{"compound": "TaMoRuCo2Rh3", "space_group": "Pm", "method": "DFT-LDA", "remark": "doubtful: it includes the strain energy of another functional's geometry", "mixing energy relative to TaMoRuCo5 and TaMoRuRh5 in the Amm2 structure [meV atom⁻¹]": 34.77}